First-principles data

1. LiTlZnCl4 in P21/m: r²SCAN+rVV10 Zn–Cl nearest-neighbor distance 2.22 Å, Li–Cl nearest-neighbor distance 2.36 Å, Tl–Cl nearest-neighbor distance 3.18 Å